formula & case & theory & remark & result \\
\hline
the aqueous equilibrium [Ir(H2O)6]³⁺ + C2H3O2⁻ ⇌ [Ir(C2H3O2)(H2O)5]²⁺ + H2O & ligand, in any protonation state: acetate & PBE0-D3(BJ)/SMD//B3LYP-D4 with no outer waters & the same calculation in ωB97M-V/SMD missed its lab check; the method's mean absolute error on like measurements is 10.0 log units & log10 of the association constant at 25 °C 18.0 \\
the aqueous equilibrium [Pt(C2H8N2)(H2O)2]²⁺ + C2H8N2 ⇌ [Pt(C2H8N2)2]²⁺ + 2 H2O & ligand, in any protonation state: ethylenediamine & ωB97M-V/SMD//B3LYP-D4 with 12 explicit outer waters & this method missed its lab check; the method's mean absolute error on like measurements is 2.5 log units; a structure keeps a stray imaginary mode & log10 of the association constant at 25 °C 23.6; standard-state reaction Gibbs free energy (25 °C) -134.9 kJ mol⁻¹ \\
the aqueous equilibrium [Mn(C2H3N3)(H2O)5]²⁺ + C2H3N3 ⇌ [Mn(C2H3N3)2(H2O)4]²⁺ + H2O & ligand, in any protonation state: 1,2,4-triazole & r2SCAN-D4/SMD//B3LYP-D4 with 12 explicit outer waters & the same calculation in ωB97M-V/SMD missed its lab check; the method's mean absolute error on like measurements is 2.9 log units & log10 of the association constant at 25 °C 0.2 \\
aqueous-phase conversion of [Ce(H$_{2}$O)$_{8}$]³⁺ to [Ce(C$_{7}$H$_{3}$NO$_{4}$)(H$_{2}$O)$_{6}$]⁺ by uptake of C$_{7}$H$_{3}$NO$_{4}$²⁻ and loss of 2 H$_{2}$O & ligand, in any protonation state: dipicolinate & ωB97M-V/SMD//B3LYP-D4 with no outer waters & this method missed its lab check; the method's mean absolute error on like measurements is 9.3 log units & log10 of the association constant at 25 °C 19.7; standard-state reaction Gibbs free energy (25 °C) -112.7 kJ mol⁻¹ \\
conversion of [Cu(H$_{2}$O)$_{6}$]²⁺ to dissolved [Cu(C$_{4}$H$_{5}$NO$_{4}$)(H$_{2}$O)$_{2}$] in water with uptake of one C$_{4}$H$_{5}$NO$_{4}$²⁻ and loss of 4 H$_{2}$O & ligand, in any protonation state: L-aspartate & ωB97M-V/C-PCM//B3LYP-D4 with no outer waters & the same calculation in ωB97M-V/SMD missed its lab check & log10 of the association constant at 25 °C 28.7 \\
complex-formation step [Cd(H$_{3}$SiO$_{4}$)(H$_{2}$O)$_{5}$]⁺ + H$_{3}$SiO$_{4}$⁻ → [Cd(H$_{3}$SiO$_{4}$)$_{2}$(H$_{2}$O)$_{4}$] + H$_{2}$O in aqueous medium & ligand, in any protonation state: silicate & r2SCAN-D4/SMD//B3LYP-D4 with no outer waters & the same calculation in ωB97M-V/SMD missed its lab check; the method's mean absolute error on like measurements is 10.1 log units & log10 of the association constant at 25 °C 8.9 \\
ligand substitution [Ga(H$_{2}$O)$_{6}$]³⁺ + C$_{5}$H$_{10}$NO$_{2}$S⁻ → [Ga(C$_{5}$H$_{10}$NO$_{2}$S)(H$_{2}$O)$_{4}$]²⁺ + 2 H$_{2}$O in water & ligand, in any protonation state: L-methioninate & r2SCAN-D4/SMD//B3LYP-D4 with 12 explicit outer waters & the same calculation in ωB97M-V/SMD missed its lab check; the method's mean absolute error on like measurements is 2.9 log units & log10 of the association constant at 25 °C 9.4 \\
complexation of [Y(H$_{2}$O)$_{8}$]³⁺ by C$_{2}$H$_{4}$O$_{7}$P$_{2}$⁴⁻ in aqueous solution, forming [Y(C$_{2}$H$_{4}$O$_{7}$P$_{2}$)(H$_{2}$O)$_{4}$]⁻ and releasing 4 H$_{2}$O & ligand, in any protonation state: 1-hydroxyethane-1,1-diphosphonate & r2SCAN-D4/SMD//B3LYP-D4 with no outer waters & the same calculation in ωB97M-V/SMD missed its lab check; the method's mean absolute error on like measurements is 10.1 log units & log10 of the association constant at 25 °C 34.9 \\
[Bi(NH$_{3}$)$_{3}$(H$_{2}$O)$_{5}$]^3+ + NH$_{3}$ <=> [Bi(NH$_{3}$)$_{4}$(H$_{2}$O)$_{4}$]^3+ + H$_{2}$O (aqueous) & - & ωB97M-V/SMD//B3LYP-D4 with 12 explicit outer waters & this method missed its lab check; the method's mean absolute error on like measurements is 2.5 log units & log10 of the association constant at 25 °C 4.7; standard-state reaction Gibbs free energy (25 °C) -26.9 kJ mol⁻¹ \\
the aqueous equilibrium [Ir(H2O)6]³⁺ + C2H3N3 ⇌ [Ir(C2H3N3)(H2O)5]³⁺ + H2O & ligand, in any protonation state: 1,2,4-triazole & ωB97M-V/SMD//B3LYP-D4 with 12 explicit outer waters plus a DLPNO-CCSD(T) correction found without them & the same calculation in ωB97M-V/SMD missed its lab check; the method's mean absolute error on like measurements is 2.3 log units & log10 of the association constant at 25 °C 12.3 \\
aqueous complexation of [Hg(C$_{3}$H$_{4}$N$_{2}$)(H$_{2}$O)$_{5}$]²⁺ by C$_{3}$H$_{4}$N$_{2}$ yielding [Hg(C$_{3}$H$_{4}$N$_{2}$)$_{2}$(H$_{2}$O)$_{2}$]²⁺ + 3 H$_{2}$O & ligand, in any protonation state: pyrazole & ωB97M-V/SMD//B3LYP-D4 with 12 explicit outer waters & this method missed its lab check; the method's mean absolute error on like measurements is 2.5 log units & log10 of the association constant at 25 °C 6.0; standard-state reaction Gibbs free energy (25 °C) -34.3 kJ mol⁻¹ \\
aqueous equilibrium [Pd(SO4)(H2O)3] + SO4²⁻ ⇌ [Pd(SO4)2(H2O)2]²⁻ + H2O & ligand, in any protonation state: sulfate & r2SCAN-D4/SMD//B3LYP-D4 with 12 explicit outer waters & the same calculation in ωB97M-V/SMD missed its lab check; the method's mean absolute error on like measurements is 2.9 log units & log10 of the association constant at 25 °C -3.2 \\
[Ce(H$_{2}$O)$_{8}$]³⁺(aq) + C$_{7}$H$_{5}$O$_{2}$⁻(aq) ⇌ [Ce(C$_{7}$H$_{5}$O$_{2}$)(H$_{2}$O)$_{7}$]²⁺(aq) + H$_{2}$O & ligand, in any protonation state: benzoate & PBE0-D3(BJ)/SMD//B3LYP-D4 with no outer waters & the same calculation in ωB97M-V/SMD missed its lab check; the method's mean absolute error on like measurements is 10.0 log units & log10 of the association constant at 25 °C 6.0 \\
aqueous complex formation ([Cu(H$_{2}$O)$_{6}$]^2+ + C$_{6}$H$_{12}$NO$_{4}$^- = [Cu(C$_{6}$H$_{12}$NO$_{4}$)(H$_{2}$O)$_{2}$]^+ + 4 H$_{2}$O) & ligand, in any protonation state: bicinate & LC-ωPBE-D3(BJ)/SMD//B3LYP-D4 with no outer waters & the same calculation in ωB97M-V/SMD missed its lab check; the method's mean absolute error on like measurements is 10.4 log units & log10 of the association constant at 25 °C 25.9 \\
[Ga(C$_{6}$H$_{5}$N$_{3}$)(H$_{2}$O)$_{5}$]^3+ + C$_{6}$H$_{5}$N$_{3}$ <=> [Ga(C$_{6}$H$_{5}$N$_{3}$)$_{2}$(H$_{2}$O)$_{4}$]^3+ + H$_{2}$O (aqueous) & ligand, in any protonation state: benzotriazole & ωB97M-V/SMD//B3LYP-D4 with no outer waters & this method missed its lab check; the method's mean absolute error on like measurements is 9.3 log units & log10 of the association constant at 25 °C 1.5; standard-state reaction Gibbs free energy (25 °C) -8.5 kJ mol⁻¹ \\
aqueous equilibrium [In(H3SiO4)(H2O)5]²⁺ + H3SiO4⁻ ⇌ [In(H3SiO4)2(H2O)5]⁺ & ligand, in any protonation state: silicate & ωB97M-V/C-PCM//B3LYP-D4 with no outer waters & the same calculation in ωB97M-V/SMD missed its lab check & log10 of the association constant at 25 °C 21.6 \\
the aqueous equilibrium [Co(H2O)6]²⁺ + C10H8N2 ⇌ [Co(C10H8N2)(H2O)4]²⁺ + 2 H2O & ligand, in any protonation state: 2,2′-bipyridine & ωB97M-V/SMD//B3LYP-D4 with 12 explicit outer waters & this method missed its lab check; the method's mean absolute error on like measurements is 2.5 log units & log10 of the association constant at 25 °C 10.7; standard-state reaction Gibbs free energy (25 °C) -61.0 kJ mol⁻¹ \\
complex-formation step [Ru(CH$_{2}$N$_{5}$)(H$_{2}$O)$_{5}$]⁺ + CH$_{2}$N$_{5}$⁻ → [Ru(CH$_{2}$N$_{5}$)$_{2}$(H$_{2}$O)$_{4}$] + H$_{2}$O in aqueous medium & ligand, in any protonation state: 5-aminotetrazolate & ωB97M-V/C-PCM//B3LYP-D4 with no outer waters & the same calculation in ωB97M-V/SMD missed its lab check & log10 of the association constant at 25 °C 12.6 \\
[Cu(NH$_{2}$OH)$_{2}$(H$_{2}$O)$_{4}$]^2+ + NH$_{2}$OH <=> [Cu(NH$_{2}$OH)$_{3}$(H$_{2}$O)$_{3}$]^2+ + H$_{2}$O (aqueous) & ligand, in any protonation state: hydroxylamine & ωB97M-V/SMD//B3LYP-D4 with 12 explicit outer waters & this method missed its lab check; the method's mean absolute error on like measurements is 2.5 log units & log10 of the association constant at 25 °C 3.3; standard-state reaction Gibbs free energy (25 °C) -19.0 kJ mol⁻¹ \\
aqueous complexation of the [Cu(H$_{2}$O)$_{4}$]⁺ cation by the C$_{9}$H$_{6}$NO⁻ anion to produce [Cu(C$_{9}$H$_{6}$NO)(H$_{2}$O)] + 3 H$_{2}$O & ligand, in any protonation state: 8-hydroxyquinolinate & ωB97M-V/SMD//B3LYP-D4 with no outer waters & this method missed its lab check; the method's mean absolute error on like measurements is 9.3 log units & log10 of the association constant at 25 °C 14.1; standard-state reaction Gibbs free energy (25 °C) -80.6 kJ mol⁻¹ \\
ligand substitution [La(H$_{3}$SiO$_{4}$)(H$_{2}$O)$_{7}$]²⁺ + H$_{3}$SiO$_{4}$⁻ ⇄ [La(H$_{3}$SiO$_{4}$)$_{2}$(H$_{2}$O)$_{6}$]⁺ + H$_{2}$O in aqueous medium & ligand, in any protonation state: silicate & PBE0-D3(BJ)/SMD//B3LYP-D4 with 12 explicit outer waters & the same calculation in ωB97M-V/SMD missed its lab check; the method's mean absolute error on like measurements is 3.3 log units & log10 of the association constant at 25 °C 1.1 \\
reaction [Au(NH$_{2}$OH)(H$_{2}$O)]⁺ + NH$_{2}$OH ⇌ [Au(NH$_{2}$OH)$_{2}$]⁺ + H$_{2}$O in aqueous solution & ligand, in any protonation state: hydroxylamine & ωB97M-V/SMD//B3LYP-D4 with 12 explicit outer waters plus a DLPNO-CCSD(T) correction found without them & the same calculation in ωB97M-V/SMD missed its lab check; the method's mean absolute error on like measurements is 2.3 log units & log10 of the association constant at 25 °C 8.3 \\
[Pd(C$_{3}$H$_{4}$N$_{2}$)(H$_{2}$O)$_{3}$]^2+ + C$_{3}$H$_{4}$N$_{2}$ <=> [Pd(C$_{3}$H$_{4}$N$_{2}$)$_{2}$(H$_{2}$O)$_{2}$]^2+ + H$_{2}$O (aqueous) & ligand, in any protonation state: pyrazole & ωB97M-V/SMD//B3LYP-D4 with 12 explicit outer waters & this method missed its lab check; the method's mean absolute error on like measurements is 2.5 log units & log10 of the association constant at 25 °C 9.3; standard-state reaction Gibbs free energy (25 °C) -52.9 kJ mol⁻¹ \\
aqueous complexation of [Mn(C$_{2}$H$_{7}$NO)(H$_{2}$O)$_{4}$]²⁺ by C$_{2}$H$_{7}$NO yielding [Mn(C$_{2}$H$_{7}$NO)$_{2}$(H$_{2}$O)$_{2}$]²⁺ + 2 H$_{2}$O & ligand, in any protonation state: ethanolamine & r2SCAN-D4/SMD//B3LYP-D4 with 12 explicit outer waters & the same calculation in ωB97M-V/SMD missed its lab check; the method's mean absolute error on like measurements is 2.9 log units; a structure keeps a stray imaginary mode & log10 of the association constant at 25 °C 2.3 \\